crystal	space group	functional	result
Ca₄Pd₄ZnAg	C2/m	PET-OMAD-S (machine-learned potential)	volume 20.9 A^3/atom
LiSi₂As₃	Imm2	DFT-PBEsol	lowest zone-center optical phonon frequency (negative if imaginary) 37.26 cm⁻¹
Be₄S₃O	Amm2	M08-HX	theoretical energy gap 5.89 eV
GaAl₂N₂As	Cm	PET-MAD-S 1.6 (machine-learned potential)	Hill-averaged shear modulus GH 79.28 GPa; aggregate Young's modulus Y (VRH) 200.5 GPa; ν_VRH 0.265; Vickers hardness predicted by an empirical model 11.97 GPa; vL (polycrystal) 7.389 km s⁻¹; speed of sound (shear waves, polycrystal) 4.181 km s⁻¹